Simulation summary

DFT (r2SCAN) gives a nanosheet of tungsten diselenide an electron affinity of 3.69 eV.

DFT-PBE gives Ag2Co3B2 (Pbam) a largest local magnetic moment (spin contribution) of 0.000 μ_B.